Computed values

unsupported (001) nanosheet comprising 6 cationic layers of orthorhombic Pca21-HfO2, polarization along c, 1 OH⁻ adsorbed on the positive surface and 1 H⁺ on the negative surface per 26 Å² cell by r2SCAN+rVV10 (remark: not checked against measurements) -> polar displacement in the film's middle as a share of the bulk's (along the bulk's direction) 109 %, polar displacement of the cations relative to the anions in the film's middle (in-plane magnitude) 0.006 Å, polar displacement of the cations relative to the anions in the film's middle (toward the positive face) 0.314 Å
unsupported (001) nanosheet comprising 8 cationic layers of orthorhombic Pca21-ZrO2, polarization along c, 1 OH⁻ adsorbed on the positive surface and 1 H⁺ on the negative surface per 27 Å² cell by r2SCAN+rVV10 (remark: not checked against measurements) -> polar displacement in the film's middle as a share of the bulk's (along the bulk's direction) 109 %, polar displacement of the cations relative to the anions in the film's middle (in-plane magnitude) 0.004 Å, polar displacement of the cations relative to the anions in the film's middle (toward the positive face) 0.315 Å
a free-standing (111) film of 5 cation layers cut from polar orthorhombic (Pca21) Hf0.5Zr0.5O2, polar axis c, Hf and Zr in alternate planes, with 4 H2O taken up on each face and 1 × (H⁺ taken off on the positive face and H⁺ added on the negative face) per 45 Å² cell by r2SCAN+rVV10 (remark: not checked against measurements) -> polar displacement in the film's middle as a share of the bulk's (along the bulk's direction) 105 %, polar displacement of the cations relative to the anions in the film's middle (in-plane magnitude) 0.248 Å, polar displacement of the cations relative to the anions in the film's middle (toward the positive face) 0.177 Å